monoclinic Y$_{2}$Pd$_{5}$PtSi in Cm, No. 8 by DFT (PBEsol) (remark: doubtful: the cell and its end members may not have kept one structure) -> enthalpy of mixing ΔH$_{mix}$ from the R-3m end members Y$_{2}$Pt$_{6}$Si and Y$_{2}$Pd$_{6}$Si -7.507 meV/atom